DFT results

NH4GaF4 [I4/mcm, #140] / r2SCAN+rVV10 / E_hull: 26 meV atom⁻¹ / E_coh: 3.84 eV per atom / ρ_calc: 3.16 g cm⁻³